1. Ag3BrCl3 in P21/m: r2SCAN+rVV10 unscreened plasma energy of free electrons 2.09 eV, least unscreened plasma energy over polarisations 0.77 eV, lowest plasmon 1.93 eV, width of clear window above plasmon 2.49 eV, sunlight absorbed by an opaque piece 65 %, daylight through a 10 nm film 96 %
2. Cu2Mg3Y2 in C2/m: DFT (r2SCAN) unscreened plasma energy of free electrons 4.46 eV, least unscreened plasma energy over polarisations 3.90 eV, lowest plasmon 12.02 eV, plasmonic quality −ε1/ε2 at 633 nm 0.76, sunlight absorbed by an opaque piece 31 %, daylight through a 10 nm film 34 %